Q: What does PBE+D3 give for the (1 0 0) surface of Mg3Zn2O5 (space group No. 12) (slab thickness = 17.5 Å)?
A: The electron affinity is 3.97 eV.

Q: What does PBE give for the (11-20) surface of MgSnN2 (space group P3m1) (3.5 Å film)?
A: The electron affinity is 4.29 eV.

Task: estimate the PBEsol result for the (11-20) surface of Ga2PSb (space group No. 156) (slab thickness = 6.1 Å).
Answer: electron affinity 4.73 eV

As measured, MoS2 (P63/mmc) has an electron affinity of 4 eV.
Q: What does r2SCAN give for a nanosheet of rhombohedral MoS2 (3-layer stack) (remark: doubtful)?
A: The electron affinity is 4.22 eV.